DFT results

| formula | symmetry | system | theory | result |
|---|---|---|---|---|
| Co1 Pd1 Si2 | Pmn21, No. 31 | periodic 2/2 multilayer | DFT-r2SCAN | mean bond length at the Co site for 10-fold coordination 2.510 Å |
| Co1 Ni1 Si2 | Pmn21, No. 31 | periodic 2/2 multilayer | DFT-r2SCAN | mean bond length at the Co site for 10-fold coordination 2.463 Å |
| Co1 Cu2 Rh1 Ti2 | C2/m, No. 12 | periodic 2/2 multilayer | DFT-r2SCAN | mean bond length at the Co site for 10-fold coordination 2.580 Å; mean bond length at the Rh site for 10-fold coordination 2.662 Å |